Compound, System, Method, Remark, Thermochemical threshold energy at 0 K [eV]
the gas-phase ion-pair formation e⁻ + ZrCl3(hfac) → ZrCl3⁺ + hfac⁻ + e⁻, hfac: hexafluoroacetylacetonato, ωB97M-V//ωB97X-D3(BJ), not checked against measurements, 8.94
gas-phase ion-pair formation e⁻ + NbF5(OMe2) → NbF5⁻ + Me2O⁺ + e⁻, -, r2SCAN-D4//ωB97X-D3(BJ), not checked against measurements, 8.89
gas-phase dissociative ionization e⁻ + PtF(acac) → Pt(acac) + F⁺ + 2 e⁻, acac: acetylacetonato, r2SCAN-D4//ωB97X-D3(BJ), not checked against measurements, 22.20
gas-phase ion-pair formation e⁻ + Pt(MeCp)HMe2 → PtHMe2⁺ + MeCp⁻ + e⁻, -, PBE0-D3(BJ)//ωB97X-D3(BJ), not checked against measurements, 8.62